Computed values

Task: estimate the HSE06 result for Sb on Al's site in alpha-Al2O3 (R-3c) (charge +1, spin 1/2, about C3 symmetry, nucleus: Al with 6 O at 1.81 to 1.98 Å, 2.93 Å from the atom with the most spin, mean of 3 alike) (remark: this charge is never the stable one).
Answer: quadrupole coupling eQVzz/h of ²⁷Al -3.65 MHz, field-gradient asymmetry η 0.40, net spin on the atom (in its Voronoi cell) -0.001 electrons and net p spin on the atom (in its PAW sphere) -0.001 electrons

Task: estimate the HSE06 (partly with r2SCAN force constants) + T-matrix and Boltzmann transport result for substitutional fluorine on the carbon site (F_C) in 4H-silicon carbide (polytype 4H, site C_h, q = +3, N_def = 1E20 cm^-3, carrier scattering excluded) (remark: the same calculation in r2SCAN missed its lab check on dopants that give free carriers; the defect's scattering is probably a little low; rough, as a distortion around the defect is nearly unstable).
Answer: lattice thermal conductivity at 300 K (perpendicular to c) 202 W/(m K) and lattice thermal conductivity at 300 K (along c) 172 W/(m K)

Task: estimate the r²SCAN result for Ruᵢ migration in hexagonal Ta₂AlC (P6₃/mmc, hexagonal).
Answer: magnetic moment of Ru (at the transition state) 0.0 μB, relaxation volume (at the transition state) 13.4 Å³, shortest Ru-Al distance (at the transition state) 2.29 Å and shortest Ru-Ta distance (at the transition state) 2.53 Å

Task: estimate the optB88-vdW//r2SCAN+rVV10 result for the reaction TiBr4 → TiBr3* + Br* (opening one of the surface's Si-Si bonds) on Si(100)-(2×1), with one H on each dimer atom (1.18 nm² cell) (remark: not checked against measurements).
Answer: reaction energy (from the separated reactants to the adsorbed products) 0.27 eV